Computed values

Within HISS, the PtCaP (11-20) surface (space group P-6m2) (film 4.0 angstroms in thickness) (remark: doubtful: it includes the strain energy of another functional's geometry) is found to have a surface formation energy of 1.16 J m-2.
the MnCrV4 (110) surface (space group P4/mmm) (film 8.1 angstroms in thickness) was studied in r2SCAN+rVV10, where its surface formation energy equals 3.37 J m-2.